First-principles data

rock-salt MgO, Bi substituting for Mg, 12.5% Bi by DFT-PBEsol (remark: doubtful) → M_tot per cell 0.376 Bohr magnetons, maximum local spin moment 0.091 Bohr magnetons
Ge2Si [P3m1, #156], neutral Ge vacancy (site 8 of 8), 36-atom cell by DFT-HSE06 (remark: doubtful: a missing or small moment may come from starting with too little spin, or none) → M_tot per cell 0.000 Bohr magnetons, maximum local spin moment 0.000 Bohr magnetons
CdCl2 [R-3m, #166], neutral Cl vacancy, 48-atom cell by r²SCAN+D3(BJ)-ATM → M_tot per cell 1 Bohr magnetons, maximum local spin moment 0.061 Bohr magnetons
AlGaN3Sc [Imm2, #44], neutral Ga vacancy, 30-atom cell by r²SCAN+rVV10 (remark: doubtful: the moment doesn't fit the electron count, so bands are partly filled on this k-mesh) → M_tot per cell 1.82 Bohr magnetons, maximum local spin moment 0.279 Bohr magnetons
Cu2FeSnS4 [Fmm2], Ag substituting for Cu, 1 in 8 by HSEsol → M_tot per cell 0.000 Bohr magnetons, maximum local spin moment 3.268 Bohr magnetons
AlAsIn4P4 [Cm, #8], neutral native As interstitial, 30-atom cell by DFT (LDA) (remark: doubtful) → M_tot per cell 0.418 Bohr magnetons, maximum local spin moment 0.060 Bohr magnetons
GeC3O8 [C2], Al substituting for C (site 2 of 2), 1 in 6 by DFT (LDA) → M_tot per cell 1 Bohr magnetons, maximum local spin moment 0.302 Bohr magnetons
AlAsGa3P3 [R3m, #160], neutral P vacancy (site 3 of 3), 32-atom cell by PBE+D3(BJ) (remark: doubtful) → M_tot per cell 0.105 Bohr magnetons, maximum local spin moment 0.022 Bohr magnetons
Ge3N8Si2Sn [Pm, #6], neutral N vacancy (site 2 of 8), 28-atom cell by DFT-PBE (remark: doubtful) → M_tot per cell 0.457 Bohr magnetons, maximum local spin moment 0.148 Bohr magnetons
MoSSe [Cm, #8], neutral Mo vacancy (site 2 of 3), 27-atom cell by PBE+D3(BJ) (remark: doubtful: the moment doesn't fit the electron count, so bands are partly filled on this k-mesh) → M_tot per cell 1.409 Bohr magnetons, maximum local spin moment 0.128 Bohr magnetons
Cl4I2Li3Na3 [P2/m, #10], neutral Cl vacancy (site 2 of 2), 24-atom cell by DFT-PBE → M_tot per cell 0.933 Bohr magnetons, maximum local spin moment 0.312 Bohr magnetons
Li4Co3OF8 [Cm], Mn substituting for Co (site 2 of 3), 1 in 9 by r²SCAN+rVV10 → M_tot per cell 27 Bohr magnetons, maximum local spin moment 3.299 Bohr magnetons
HfS3SeZr [Pm, #6], Cl substituting for S (site 3 of 3), 1 in 12 by DFT-PBE (remark: doubtful) → M_tot per cell 0.000 Bohr magnetons, maximum local spin moment 0.000 Bohr magnetons
Cd3S4TeZn2 [Cm, #8], Mn substituting for Zn (next to 1 S and 3 Te), 1 in 6 by DFT-PBE (remark: doubtful: the moment doesn't fit the electron count, so bands are partly filled on this k-mesh) → M_tot per cell 4.875 Bohr magnetons, maximum local spin moment 4.463 Bohr magnetons
ZB AsGa, Fe substituting for Ga, 1 in 16 by LDA+U (remark: doubtful) → M_tot per cell 5.002 Bohr magnetons
F6GeKNa [F-43m, #216], O substituting for F, 16.7% O by PBE+D3(BJ) → M_tot per cell 1 Bohr magnetons, maximum local spin moment 0.754 Bohr magnetons
M'-YTaO4 [P2/c], N substituting for O (4-fold site), 12.5% N by DFT-PBEsol → M_tot per cell 1 Bohr magnetons, maximum local spin moment 0.428 Bohr magnetons
O5Ta2 [Cmmm, #65], N substituting for O (site 3 of 3), 20% N by DFT (LDA) (remark: doubtful) → M_tot per cell 0.143 Bohr magnetons, maximum local spin moment 0.081 Bohr magnetons
Cs2MnTe2 [C2/c, #15], Ba substituting for Cs, 1 in 12 by HSEsol (remark: doubtful) → M_tot per cell 1 Bohr magnetons
Cd3SSe2 [Cm], neutral Cd vacancy (site 1 of 6), 36-atom cell by vdW-DF (remark: doubtful: the moment doesn't fit the electron count, so bands are partly filled on this k-mesh) → M_tot per cell 0.974 Bohr magnetons, maximum local spin moment 0.196 Bohr magnetons
Ba2O9SrTi3 [P4mm, #99], neutral Ti vacancy (site 1 of 3), 30-atom cell by DFT (LDA) (remark: doubtful: the moment doesn't fit the electron count, so bands are partly filled on this k-mesh) → M_tot per cell 3.826 Bohr magnetons, maximum local spin moment 0.551 Bohr magnetons
β-N4Si3 [P63/m, #176], neutral N vacancy (site 1 of 2), 28-atom cell by PBE+D3 → M_tot per cell 1 Bohr magnetons, maximum local spin moment 0.272 Bohr magnetons
FeKSe2 [C2/c, #15], neutral Fe vacancy, 32-atom cell by DFT-r2SCAN → M_tot per cell 2 Bohr magnetons, maximum local spin moment 3.346 Bohr magnetons
GeSi3O8 [Cmmm], N substituting for O (site 3 of 3), 6.25% N by DFT-r2SCAN → M_tot per cell 1 Bohr magnetons, maximum local spin moment 0.610 Bohr magnetons
CrO3 [Ama2], neutral Cr vacancy, 32-atom cell by DFT-r2SCAN → M_tot per cell 0.000 Bohr magnetons, maximum local spin moment 0.549 Bohr magnetons
hexagonal Na3Bi [P63/mmc], neutral Na vacancy, 24-atom cell by r²SCAN0 (remark: doubtful) → M_tot per cell 0.248 Bohr magnetons, maximum local spin moment 0.040 Bohr magnetons
Cu2HfS4Zn [I-4, #82], neutral antisite Cu on the Hf sublattice, 32-atom cell by DFT-PBEsol (remark: doubtful) → M_tot per cell 0.243 Bohr magnetons, maximum local spin moment 0.032 Bohr magnetons
MoTe2, neutral Mo vacancy in a sheet, 36-atom cell by DFT-PBE (remark: doubtful: the moment doesn't fit the electron count, so bands are partly filled on this k-mesh) → M_tot per cell 0.501 Bohr magnetons, maximum local spin moment 0.045 Bohr magnetons
Al3Ga2InN6 [P3m1, #156], neutral native Al interstitial, 48-atom cell by DFT-PBEsol → M_tot per cell 1 Bohr magnetons, maximum local spin moment 0.058 Bohr magnetons
BeO2Zn [I-42d, #122], Ag substituting for Zn, 1 in 10 by DFT-PBEsol → M_tot per cell 1 Bohr magnetons, maximum local spin moment 0.326 Bohr magnetons
GaInSeTe, Ge substituting for Ga in a sheet, 1 in 9 by DFT-r2SCAN (remark: doubtful) → M_tot per cell 0.500 Bohr magnetons, maximum local spin moment 0.080 Bohr magnetons
Cr2MnO4 [I41md, #109], Pd substituting for Cr, 1 in 8 by DFT (LDA) → M_tot per cell 1.997 Bohr magnetons, maximum local spin moment 3.964 Bohr magnetons